Sr2CaAg2Al7 in C2/m, monoclinic | v2-sregTM | near-Fermi-level density of states (DOS, window half-width ≈ 0.4 eV): 0.407 states/eV per atom
Hf2TaS5Te in P3m1, trigonal | DFT (LDA) | near-Fermi-level density of states (DOS, window half-width ≈ 0.4 eV): 0.350 states/eV per atom
TaNbCN in P3m1, Sb substituting for Ta (next to 6 C), 1 in 12 | EV93 | near-Fermi-level density of states (DOS, window half-width ≈ 0.4 eV): 0.381 states/eV per atom
MgZn4O5 in R3m, N substituting for O (site 4 of 5), 6.67% N | DFT-r2SCAN (remark: doubtful) | total magnetic moment per cell: 1 μ_B | maximum site-projected spin moment: 0.485 μ_B
Pd5Ni in P4/mmm, tetragonal, (101)-oriented surface, d_slab = 7.9 Å | HISS (remark: doubtful) | work function: 4.55 eV
matlockite-type BaFI, (100)-oriented surface, d_slab = 13.8 Å | HSE06@PBE | ionization potential (IP): 5.81 eV
Pd4BiP in Cm, monoclinic | PET-MAD-S 1.6 (machine-learned potential) | average volume per atom: 17.2 Å^3/atom
Ba4Bi2O in P21/m, monoclinic, neutral missing Bi atom (8-fold site), 28 atoms/cell | DFT-r2SCAN | calculated largest gap near EF: 0.279 eV | calculated HOMO-LUMO gap: 0.167 eV
CuSO4 in P21/m | rev-vdW-DF2 (remark: not the ground state) | calculated band gap: 0.21 eV
Ga3B2P3Sb2 in R3m, rhombohedral, (11-20)-oriented surface, d_slab = 7.5 Å | DFT-r2SCAN | mean nearest-neighbor separation: 2.196 angstrom | slab thickness between the outermost nuclei: 7.419 angstrom | smallest interatomic separation: 1.890 angstrom
La3Cu4P4O2 in I4/mmm, tetragonal, neutral Cu antisite on the P site (4-fold site), 26 atoms/cell | DFT-HSE06 | near-Fermi-level density of states (DOS, window half-width ≈ 0.4 eV): 0.113 states/eV per atom
SrMg2PtIn in I4mm, neutral In-on-Pt antisite, 25-atom cell | DFT-PBEsol | near-Fermi-level density of states (DOS, window half-width ≈ 0.4 eV): 0.523 states/eV per atom
LaFe4Al8 in I4/mmm, tetragonal, neutral missing Al atom (10-fold site), 26 atoms/cell | DFT-r2SCAN | near-Fermi-level density of states (DOS, window half-width ≈ 0.4 eV): 0.520 states/eV per atom | spin polarisation in the vicinity of the Fermi level: -39.06 % | maximum site-projected spin moment: 2.454 μ_B
LaRhPdSbAs in P4/nmm, tetragonal | SevenNet-0 (machine-learned potential) | C44: 22.12 GPa | Poisson's ratio (Voigt–Reuss–Hill average): 0.408 | polycrystalline longitudinal sound velocity: 4.078 km s⁻¹ | transverse sound velocity vt of the polycrystalline aggregate: 1.605 km s⁻¹ | elastic-constant Debye temperature TD: 195.7 K
Cu2CdSnTe4 in I-42m, tetragonal | r2SCANh (remark: doubtful) | calculated largest gap near EF: 0.680 eV
BaMgGa3 in I-4m2, tetragonal | DFT-HSE06 | calculated band gap: 0.00 eV
TaAlSi in P3212, trigonal, (0001)-oriented surface, d_slab = 6.7 Å | DFT-HSE06 | calculated band gap: 0.00 eV
ScTe in P63/mmc, Sn substituting for Sc, 25% Sn | DFT-HSE06 | near-Fermi-level density of states (DOS, window half-width ≈ 0.4 eV): 0.472 states/eV per atom
Pd2Ag5 in C2/c, monoclinic, (001)-oriented surface, d_slab = 7.3 Å | r2SCAN+SOC | work function: 4.34 eV
InGa5BAs7 in R3m | PET-OMAD-S (machine-learned potential) | C44: 30.57 GPa | Poisson's ratio (Voigt–Reuss–Hill average): 0.276 | estimated Vickers hardness (empirical correlation): 5.336 GPa
Zr5Te4 in I4/m, tetragonal, (001)-oriented surface, d_slab = 5.7 Å | DFT (LDA) | near-Fermi-level density of states (DOS, window half-width ≈ 0.2 eV): 0.939 states/eV per atom
Ru3CoAl4 in I4/mmm, tetragonal, (100)-oriented surface, d_slab = 4.2 Å | SevenNet-l3i5 (machine-learned potential) | surface energy per unit area: 2.12 J m⁻²
ordered Rb0.5K0.5Au in Amm2, orthorhombic, (010)-oriented surface, d_slab = 7.0 Å | DFT-r2SCAN | mean nearest-neighbor separation: 3.054 angstrom | slab thickness between the outermost nuclei: 4.682 angstrom | smallest interatomic separation: 2.733 angstrom
La2OS2 in Ibam, orthorhombic, neutral interstitial La, 30 atoms/cell | DFT-r2SCAN | maximum displacement of a host atom from its unrelaxed position: 0.786 angstrom